Computed values

[HSE06 on r²SCAN geometries] amorphous Ga-Zn mixed oxide with a molar Ga-to-Zn ratio of 1:2, O atom (bonded to 2 Ga and 2 Zn; 3.33 Å from the defect) at an O vacancy (charge 0; the missing O was bonded to 1 Ga and 2 Zn; nearest metals Zn at 1.4 Å, Ga at 1.5 Å, Zn at 2.2 Å, Ga at 3.2 Å and Ga at 3.5 Å) (remark: such values missed their lab check; a learned potential made the glass): ¹⁷O QCC (C_Q) = 3.80 MHz
[PBEsol on r²SCAN geometries] boron arsenide (space group F-43m), slip by 1/6[11-2] on the (111) plane, glide set, electron-doped to 10×10²⁰ e⁻/cm³ (remark: not checked against measurements): unstable stacking energy, atoms relaxed only perpendicular to the fault plane = 2350 mJ/m², generalised stacking fault energy at complete slip, with relaxation restricted to the normal direction = 46.9 mJ/m²
[HSE06 on r²SCAN geometries] zinc selenide (space group F-43m), slip by 1/2[1-10] on the (111) plane, shuffle plane, 2% in-plane biaxial compression (remark: not checked against measurements): unstable stacking-fault energy, also relaxed sideways = 709 mJ/m²
[r2SCAN meta-GGA] a-In–Ga–Zn–O with cation ratio In:Ga:Zn = 2:1:1, H atom (neighbours Zn at 1.66 Å (which has 3 O), Zn at 1.77 Å (2 O), In at 2.31 Å (4 O); nearest O at 2.69 and 2.71 Å) at an O vacancy holding one H (charge -1; as H on metal; the missing O was bonded to 2 In and 2 Zn; nearest metals Zn at 1.5 Å, Zn at 2.1 Å, In at 2.5 Å, In at 2.5 Å and In at 2.9 Å) (remark: such values missed their lab check, which had only other elements; a learned potential made the glass; it may ionize in a larger cell; metals trap two of the electrons, and in HSE06 such forms are almost never as stable as charge +1; includes a lasting rearrangement of the glass): C_Q (e²qQ/h) of ²H = 0.047 MHz, EFG tensor asymmetry = 0.80
[ωB97X-D3(BJ)] gaseous Zr(OH)⁺, triplet, cation of: hydroxozirconium: ZPE = 0.347 eV
[rev-vdW-DF2] SiCl₃OCH(CH₃)₂(a) → CH₃CH(CH₃)O(a) + SiCl₃(a) on the Si-terminated (111) surface of TiSi₂ with the C54 structure (remark: not checked against measurements): reaction energy relative to isolated adsorbed species, without coadsorbate interactions = -0.43 eV
[HSE06 hybrid DFT] H_O defect, a single H in place of O, in a-Ga₂O₃, 24 sampled electron trap sites, E_F at the CBM (remark: a learned potential made the glass; not checked against measurements): percentage of sites whose stable charge state is +1 = 58 %, percentage of sites whose stable charge state is -1 = 42 %
[HSE06 ΔSCF on r²SCAN+rVV10 geometries] amorphous SiO2 with 4.1 OH per nm², O atom (in a molecule with no bond to the surface; bonded to H and C; donating an H bond to O) of intact adsorbed tBuCOOH, coverage 0.69 per nm² (remark: not checked against measurements; one small patch, and a learned potential made the glass; the surface is metastable, as it has a lower form): core-level O 1s binding-energy shift (relative to O bonded to H and C in gaseous tBuCOOH) = -0.36 eV
[GGA-PBEsol] 4H-silicon carbide, Zn_Si, 4H phase, Si h-site, charge q = 0, 2 unpaired spins (remark: rough, as its electronic state depends on the k-points): d_NN(Zn–C) = 2.01 Å, distance between Zn and its 2nd closest neighboring C atom = 2.02 Å, 3rd shortest Zn–C interatomic distance = 2.04 Å, separation between zinc and its 4th closest neighboring carbon atom = 2.05 Å
[scalar-relativistic ωB97M-V] isolated neutral Br–Ag diatomic system, lowest state found, referenced to the free atoms (remark: not checked against measurements): interaction energy at a separation of 2.2 Å = -2.714 eV
[LAK on r²SCAN geometries] InGaZnO₄:Zr (R3m) at a doping concentration of 4.9×10²⁰ cm⁻³ (4% of Ga replaced), crystalline, Ga and Zn in distinct layers, ordered neutral dopants, lattice constants fixed at pristine r2SCAN values, SOC neglected (remark: not checked against measurements): band velocity renormalization v/v_undoped at the Fermi surface (corrected for Brillouin-zone folding) = 0.98, Fermi-surface spectral weight of the unfolded band = 99 %, Zr character of the band at the Fermi surface = 0.3 %, Fermi-surface band character from the original atom on the dopant site, before substitution = 0.7 %
[r2SCAN meta-GGA] interstitial H in amorphous In-Ga-Zn oxide (In:Ga:Zn = 1:3:2), charge -1, as a hydroxyl whose O is bonded to Ga at 1.96 Å, Zn at 2.21 Å, with the next O 2.44 Å from H (remark: a learned potential made the glass; this method's wavenumbers just missed their lab check): harmonic O-H stretching frequency = 3723 1/cm, length of the O–H bond = 0.966 Å, QTAIM charge of H = 0.56 e
[B2GP-PLYP-D3(BJ)//ωB97X-D3(BJ)] gas-phase ion-pair formation e⁻ + SnF4(SMe2) → SnF4⁻ + Me2S⁺ + e⁻ (remark: not checked against measurements): reaction threshold energy from thermochemistry at 0 K = 7.09 eV
[B2GP-PLYP-D3(BJ)//ωB97X-D3(BJ)] the gas-phase dissociative electron attachment e⁻ + SiHMe(OEt) → SiMe(OEt) + H⁻ (remark: not checked against measurements): reaction threshold energy from thermochemistry at 0 K = 1.75 eV
[r2SCAN meta-GGA] InGaZnO₄ in the amorphous phase, Zn atom (bonded to 4 O; 3.22 Å from the defect) at interstitial H (charge -1; as H on metal; nearest metals Zn at 1.6 Å, Ga at 1.7 Å, Zn at 3.0 Å, Zn at 3.2 Å and Ga at 3.3 Å) (remark: such values missed their lab check; a learned potential made the glass; usually not the lowest form at this charge): ⁶⁷Zn NQCC (C_Q) = 24.1 MHz, EFG tensor asymmetry = 0.35
[PBEsol + Landauer transport] interstitial oxygen impurity at the asymmetric Σ75 (3 -4 0)/(2 -11 10) grain boundary with 52.2° misorientation in RuAl (CsCl structure), number 41 of 127 candidate sites, most stable first, ranked by a machine-learned force field, solute areal density 0.75 nm⁻² (remark: the same calculation in r2SCAN missed its lab check on pure metals' clean boundaries): RA_doped − RA_clean = 0.131 fΩ m², RA product = 1.41 fΩ m², mean electron reflection probability for incidence from the (3 -4 0) grain = 65.7 %, mean electron reflection probability for incidence from the (2 -11 10) grain = 65.8 %, Landauer conductance divided by cross-sectional area = 0.4667 ×10¹⁵ S/m²
[harmonic transition-state theory on optB88-vdW//rev-vdW-DF2] elementary step CCHCHCHCC* + * → CHCHCHC* + C2* on tetragonal WSi₂(112) with Si termination (remark: the same calculation in rev-vdW-DF2 missed its lab check on barriers): decadic logarithm of the forward rate coefficient in s⁻¹ at 200 °C = -4.8, decadic logarithm of the forward rate coefficient in s⁻¹ at 300 °C = -1.6, decadic logarithm of the forward rate coefficient in s⁻¹ at 400 °C = 0.6, lg(k_rev/s⁻¹) at 300 °C, site-normalised, unit coverages = 4.7
[TASK] Al replacing Ga, with added F, close to the interface of the a-SiO₂/a-InGaZnO₄ heterostructure, model no. 2, depth in a-InGaZnO₄ = 6.4 Å, relative to interface 1 (remark: one site in one model; shallow levels aren't counted; the passivant doesn't stay bonded at the defect; includes a wider rearrangement of the stack; a charge that is stable in HSE06 wasn't tried in r2SCAN; its depth differs with its charge): energetically favored charge state with the Fermi level at the top of the valence band of amorphous InGaZnO₄ = 2 e, q(E_F = E_CBM), a-InGaZnO₄ = -1 e
[harmonic transition-state theory on RPBE//rev-vdW-DF2] CH₂CHC(O)CHC(a) → CHCHC(O)CHC(a) + H(a) on the Ru(0001) facet: decadic logarithm of the forward rate coefficient in s⁻¹ at 200 °C = 8.6, decadic logarithm of the forward rate coefficient in s⁻¹ at 300 °C = 9.4, decadic logarithm of the forward rate coefficient in s⁻¹ at 400 °C = 9.9, lg(k_rev/s⁻¹) at 300 °C, site-normalised, unit coverages = 7.2
[r2SCAN meta-GGA] a-In–Ga–Zn–O with cation ratio In:Ga:Zn = 2:1:2, Ga atom (with a share of the trapped electrons; neighbours O at 1.86, 1.93 and 1.96 Å; nearest metal In at 2.70 Å; 1.8 Å from the defect) at an O vacancy (charge 0; the missing O was bonded to 3 In and 1 Ga; nearest metals Ga at 1.8 Å, In at 2.0 Å, In at 2.4 Å, In at 2.5 Å and Ga at 3.5 Å) (remark: such values missed their lab check; a learned potential made the glass): gallium-71 quadrupolar coupling C_Q = -14.0 MHz, EFG tensor asymmetry = 0.33
[r2SCAN meta-GGA] bulk Si (Fd-3m) containing Al_Si defects at a site fraction of 1.56% (7.7×10²⁰ cm⁻³), neutral dopants in a periodic supercell, undoped r2SCAN lattice parameters (remark: the same calculation in HSE06 missed its lab check): spin-orbit correction to the optical mass of the rigid-band host at equal hole concentration = 2 %
[HSE06-D3(BJ)//r²SCAN+rVV10 with a ωB97M-V cluster correction] Si(111) slab whose topmost Si atoms each carry one H, reaction Si-H* + AlCl3 → Si-AlCl2* + HCl (ligand exchange on a hydrogen-ended surface), A_cell = 1.15 nm² (remark: not checked against measurements): adsorption energy prior to reaction (negative values indicate binding) = -0.72 eV, E_rxn (non-interacting reactants to non-interacting products) = 0.90 eV, net energy change for adsorption plus surface reaction, starting from separated reactants and excluding product desorption = 0.43 eV, gaseous product desorption energy = 0.48 eV
[rev-vdW-DF2//r²SCAN+rVV10] β-Si₃N₄(0001) with surface group densities of 6.0 nm⁻² (OH) and 6.0 nm⁻² (NH), HfI4 adsorbed, in-plane cell area 1.50 nm² (remark: not checked against measurements; includes a surface proton's move; the slab has a lower form): molecular adsorption energy (negative if bound) = -1.29 eV
[PBE0-D3(BJ)//ωB97X-D3(BJ)] oxidative addition reaction RhCl(PF₃)₂ + CH₃OH → RhH(CH₃O)Cl(PF₃)₂ in the gas phase (remark: the same calculation in ωB97M-V missed its lab check on activation energies): H(TS) − H(separated reactants) at 298 K on the singlet (S = 0) surface = 66.8 kJ mol⁻¹